Simulation summary

| formula | case | method | remark | result |
|---|---|---|---|---|
| Ta-doped stepped Ir(211) (one dopant atom on the Ir site 0.7 Å below the surface) | - | BEEF-vdW on rescaled rev-vdW-DF2 geometries | the same calculation in rev-vdW-DF2 missed its lab check on pure metals | substitution energy of Ta for Ir relative to bulk Ta and bulk Ir -2.04 eV; seg. energy (ref. like site at depth 4.6 Å, negative favors this site) -0.05 eV |
| one silicon atom incorporated on the rhodium sublattice of RhAl at 4.3 Å below the Al/Rh-terminated (110) face | - | RPBE on rescaled rev-vdW-DF2 geometries | the same calculation in rev-vdW-DF2 missed its lab check on pure metals | substitution energy of Si for Rh relative to bulk Si and bulk Rh 3.37 eV |
| O_W defect 5.1 Å beneath the Si-terminated surface of tetragonal WSi2(112) | O does not stay on-site when relaxed | r²SCAN+rVV10 on rescaled rev-vdW-DF2 geometries | the same calculation in rev-vdW-DF2 missed its lab check on pure metals | substitutional formation energy E_f (μ_O from gaseous H2O minus H2, μ_W from bulk solid W) 3.39 eV |
| As in place of one Si atom 2.5 Å below the Ni/Si-terminated NiSi(111) surface | axes b < a < c | rev-vdW-DF2 | this method missed its lab check on pure metals | reaction energy of As-for-Si substitution by AsH3 gas, with 3/2 H2(g) and solid Si as by-products -0.15 eV; seg. energy (ref. like site at depth 4.9 Å, negative favors this site) 0.00 eV |
| Mn in place of one W atom 2.2 Å below the W(110) surface | - | RPBE on rescaled rev-vdW-DF2 geometries | the same calculation in rev-vdW-DF2 missed its lab check on pure metals | substitution energy E_sub (references: gas-phase Mn atom, bulk solid W) -2.76 eV; seg. energy (ref. like site at depth 4.4 Å, negative favors this site) -0.06 eV |
| Si-terminated TaSi2(10-12) surface with one Si atom at 4.2 Å depth replaced by O | O does not stay on-site when relaxed | BEEF-vdW on rescaled rev-vdW-DF2 geometries | the same calculation in rev-vdW-DF2 missed its lab check on pure metals | substitutional formation energy E_f (μ_O from gaseous H2O minus H2, μ_Si from bulk solid Si) 2.89 eV |
| Zn in place of one Si atom in the top plane of the Si-terminated Mo3Si(110) surface | - | r²SCAN+rVV10 on rescaled rev-vdW-DF2 geometries | the same calculation in rev-vdW-DF2 missed its lab check on pure metals | substitution energy of Zn for Si relative to bulk Zn and bulk Si 1.25 eV; seg. energy (ref. like site at depth 3.2 Å, negative favors this site) 0.13 eV |
| B in place of one Mo atom 3.1 Å below the Si-terminated tetragonal MoSi2(112) surface | B relaxes off the site | RPBE on rescaled rev-vdW-DF2 geometries | the same calculation in rev-vdW-DF2 missed its lab check on pure metals; a host atom moved far off its site; metastable, as the impurity lies lower away from the site | reaction energy of B-for-Mo substitution by BH3 gas, with 3/2 H2(g) and solid Mo as by-products 2.83 eV |
| Al-terminated Al3Ta(110) surface with one Al atom at 1.1 Å depth replaced by C | C does not stay on-site when relaxed | r²SCAN+rVV10 on rescaled rev-vdW-DF2 geometries | the same calculation in rev-vdW-DF2 missed its lab check on pure metals | formation energy of substitutional C at the Al site with respect to CH4(g) − 2 H2(g) and Al(s) 4.02 eV; seg. energy (ref. like site at depth 4.0 Å, negative favors this site) 0.46 eV |
| As in place of one Ru atom 4.3 Å below the Al-terminated RuAl(100) surface | - | r²SCAN+rVV10 on rescaled rev-vdW-DF2 geometries | the same calculation in rev-vdW-DF2 missed its lab check on pure metals | reaction energy of As-for-Ru substitution by AsH3 gas, with 3/2 H2(g) and solid Ru as by-products 0.53 eV |
| Ni-terminated δ-Ni2Si(100) with W substituted for one Ni atom 0.7 Å below the surface | cell edges b₀ < a₀ < c₀ | BEEF-vdW on rescaled rev-vdW-DF2 geometries | the same calculation in rev-vdW-DF2 missed its lab check on pure metals; the clean slab may be magnetic | substitution energy of W for Ni relative to solid W and ferromagnetic bulk Ni 2.33 eV |
| single Ti-for-Si substitution in the terminating Si plane of PtSi(011) | cell edges b₀ < a₀ < c₀ | RPBE on rescaled rev-vdW-DF2 geometries | the same calculation in rev-vdW-DF2 missed its lab check on pure metals; magnetic, but relaxed without spin | substitution energy of Ti for Si relative to bulk Ti and bulk Si 0.52 eV; seg. energy (ref. like site at depth 5.1 Å, negative favors this site) 0.25 eV |
| substitutional P at a site 3.7 Å below the Cu(110) surface | - | rev-vdW-DF2 | this method missed its lab check on pure metals | reaction energy of P-for-Cu substitution by PH3 gas, with 3/2 H2(g) and solid Cu as by-products -0.12 eV |
| one bromine atom incorporated on the silicon sublattice of ScSi at 5.4 Å below the scandium-terminated (010) face | axes c < a < b | BEEF-vdW on rescaled rev-vdW-DF2 geometries | the same calculation in rev-vdW-DF2 missed its lab check on pure metals | substitution energy of Br for Si (Br referenced to gas-phase HBr minus ½ H2, Si to solid Si) 1.66 eV |
| Sb in place of one Al atom 2.1 Å below the Al/Co-terminated CoAl(110) surface | - | rev-vdW-DF2 | this method missed its lab check on pure metals | reaction energy of Sb-for-Al substitution by SbH3 gas, with 3/2 H2(g) and solid Al as by-products 0.25 eV; seg. energy (ref. like site at depth 4.1 Å, negative favors this site) -0.42 eV |
| one silver atom incorporated on the silicon sublattice of CoSi at 0.6 Å below the Co/Si-terminated (100) face | Ag does not stay on-site when relaxed | BEEF-vdW on rescaled rev-vdW-DF2 geometries | the same calculation in rev-vdW-DF2 missed its lab check on pure metals; the clean slab may be magnetic | substitution energy of Ag for Si relative to bulk Ag and bulk Si 1.98 eV |
| Mo in place of one Ir atom 2.3 Å below the Al/Ir-terminated IrAl(110) surface | - | BEEF-vdW on rescaled rev-vdW-DF2 geometries | the same calculation in rev-vdW-DF2 missed its lab check on pure metals | substitution energy of Mo for Ir relative to bulk Mo and bulk Ir 2.38 eV; seg. energy (ref. like site at depth 4.4 Å, negative favors this site) 0.27 eV |
| single Hf-for-Al substitution in the terminating Al plane of Al3Ti(110) | - | BEEF-vdW on rescaled rev-vdW-DF2 geometries | the same calculation in rev-vdW-DF2 missed its lab check on pure metals | substitution energy of Hf for Al relative to bulk Hf and bulk Al 1.27 eV; seg. energy (ref. like site at depth 5.4 Å, negative favors this site) 0.08 eV |
| substitutional Br atom in the top layer of Ru(0001) | Br does not stay on-site when relaxed | r²SCAN+rVV10 on rescaled rev-vdW-DF2 geometries | the same calculation in rev-vdW-DF2 missed its lab check on pure metals | substitution energy of Br for Ru (Br referenced to gas-phase HBr minus ½ H2, Ru to solid Ru) -0.66 eV; seg. energy (ref. like site at depth 4.2 Å, negative favors this site) -5.20 eV |
| one fluorine atom incorporated on the zirconium sublattice of ZrSi2 at 4.3 Å below the silicon-terminated (021) face | axes c < a < b, F relaxes off the site | rev-vdW-DF2 | this method missed its lab check on pure metals | substitution energy of F for Zr (F referenced to gas-phase HF minus ½ H2, Zr to solid Zr) 4.82 eV; seg. energy (ref. like site at depth 4.6 Å, negative favors this site) 0.30 eV |
| Si-terminated C49-TiSi2(021) with one Ti atom 1.0 Å below the surface replaced by O | axes a < c < b, O relaxes off the site | RPBE on rescaled rev-vdW-DF2 geometries | the same calculation in rev-vdW-DF2 missed its lab check on pure metals; the real surface would probably be partly covered by its own adatoms | substitutional formation energy E_f (μ_O from gaseous H2O minus H2, μ_Ti from bulk solid Ti) 2.14 eV; seg. energy (ref. like site at depth 4.5 Å, negative favors this site) -1.57 eV |
| Cu in place of one Al atom in the top plane of the Al-terminated γ-TiAl(110) surface | indices of the four-atom cell | BEEF-vdW on rescaled rev-vdW-DF2 geometries | the same calculation in rev-vdW-DF2 missed its lab check on pure metals | substitution energy of Cu for Al relative to bulk Cu and bulk Al 0.51 eV; seg. energy (ref. like site at depth 5.5 Å, negative favors this site) -0.22 eV |
| P in place of one Si atom 1.5 Å below the Si-terminated IrSi(011) surface | axes b < a < c | rev-vdW-DF2 | this method missed its lab check on pure metals | reaction energy of P-for-Si substitution by PH3 gas, with 3/2 H2(g) and solid Si as by-products -0.10 eV; seg. energy (ref. like site at depth 4.5 Å, negative favors this site) -0.11 eV |
| θ-CuAl2(001) slab with one Sn atom substituted at the Cu site 3.5 Å below its Al-terminated surface | - | r²SCAN+rVV10 on rescaled rev-vdW-DF2 geometries | the same calculation in rev-vdW-DF2 missed its lab check on pure metals | substitutional defect formation energy with chemical potentials from solid α-Sn and solid Cu 2.41 eV |
| Hf-doped stepped Rh(211) (one dopant atom on the Rh site 2.2 Å below the surface) | - | RPBE on rescaled rev-vdW-DF2 geometries | the same calculation in rev-vdW-DF2 missed its lab check on pure metals | substitution energy of Hf for Rh relative to bulk Hf and bulk Rh -2.75 eV; seg. energy (ref. like site at depth 4.5 Å, negative favors this site) -0.55 eV |
| Cu on Ta's site in amorphous Ni50Ta50 | mean over sites | PBEsol on r²SCAN geometries | not checked against measurements; a learned potential made the glass; only 2 sites gave a value | substitution energy relative to bulk Cu and bulk Ta 0.12 eV |
| Al in place of one Mo atom in the top plane of the Mo(111) surface | - | BEEF-vdW on rescaled rev-vdW-DF2 geometries | the same calculation in rev-vdW-DF2 missed its lab check on pure metals | substitution energy of Al for Mo relative to bulk Al and bulk Mo -1.22 eV; seg. energy (ref. like site at depth 5.2 Å, negative favors this site) -1.09 eV |
| substitutional Ru atom in the top layer of Nb(110) | - | rev-vdW-DF2 | this method missed its lab check on pure metals | substitution energy of Ru for Nb relative to bulk Ru and bulk Nb -0.65 eV; seg. energy (ref. like site at depth 4.6 Å, negative favors this site) 0.41 eV |
| Sn in place of one Pt atom 2.3 Å below the Pt(111) surface | - | BEEF-vdW on rescaled rev-vdW-DF2 geometries | the same calculation in rev-vdW-DF2 missed its lab check on pure metals | substitutional defect formation energy with chemical potentials from solid α-Sn and solid Pt -1.60 eV; seg. energy (ref. like site at depth 4.6 Å, negative favors this site) -0.23 eV |
| substitutional Nb at the Al site 4.9 Å below the Al/Sc-terminated Al3Sc(111) surface | - | RPBE on rescaled rev-vdW-DF2 geometries | the same calculation in rev-vdW-DF2 missed its lab check on pure metals | substitution energy of Nb for Al relative to bulk Nb and bulk Al 1.08 eV |
| one ruthenium atom incorporated on the nickel sublattice of NiAl at 0.2 Å below the Al/Ni-terminated (110) face | - | RPBE on rescaled rev-vdW-DF2 geometries | the same calculation in rev-vdW-DF2 missed its lab check on pure metals | substitution energy of Ru for Ni relative to solid Ru and ferromagnetic bulk Ni 0.11 eV; seg. energy (ref. like site at depth 4.2 Å, negative favors this site) 0.17 eV |
| hafnium substituted for one silicon atom 4.2 Å beneath the silicon-terminated (011) surface of RhSi with the MnP-type structure | cell edges b₀ < a₀ < c₀ | rev-vdW-DF2 | this method missed its lab check on pure metals; a whole plane shifted sideways, so it may depend on the slab's size | substitution energy of Hf for Si relative to bulk Hf and bulk Si 1.07 eV |